DFT results

compound, functional, remark, result
conversion of the ring species cyclo[C(CHCH2)CHCHCHCHCH]* to cyclo[C(CHCH)CHCHCHCHCH]* with release of H* onto Ru(10-15), r2SCAN+rVV10//rev-vdW-DF2, the same calculation in rev-vdW-DF2 missed its lab check, activation barrier from the adsorbed reactant 0.56 eV; energy of the transition state relative to the gas-phase reactant -3.86 eV
reaction Mo(C6H6)* → Mo(cyclo[CCHCHCHCHCH])* + H* on Mo(110), r2SCAN+rVV10//rev-vdW-DF2, the same calculation in rev-vdW-DF2 missed its lab check, activation barrier from the adsorbed reactant 0.96 eV